Calculated properties

compound	space group	system	functional	result
indium gallium phosphide InGa₂P₃	R3	-	PBEsol	theoretical min. direct gap 0.890 eV
β-SiC	-	-	PET-OMat-S (machine-learned potential)	relative energy vs. the R3m polymorph -4.13 meV/atom
intermetallic ZrTi₅	P6̄m2	at 10 GPa	WC	mean atomic volume 16.4 Å^3/atom
rammelsbergite (NiAs2)	Pnnm	+1.6% biaxial strain in the (001) plane	PBEsol	DOS within ~0.2 eV of EF 0.417 states/eV per atom; strain energy per atom 4.615 meV/atom; direction-averaged in-plane stress σip (positive for tension) 2.768 GPa
gamma-Zn₃P₂O₈	-	-	PBE0@PBE	theoretical band-gap energy 6.46 eV
actinium nitride AcN	P6₃mc	+1.5% biaxial strain in the (0001) plane, other dimensions held	PET-OMat-S (machine-learned potential)	strain energy per atom 6.068 meV/atom; direction-averaged in-plane stress σip (positive for tension) 2.506 GPa
SnGeSe2	R-3m	+1.8% shear strain between [11-20] and [1-100]	rev-vdW-DF2	strain energy per atom 0.953 meV/atom; shear stress 0.659 GPa
Rb2TaNbO6	Pmm2	at 10 GPa	PBEsol	CBM effective mass 0.39 mₑ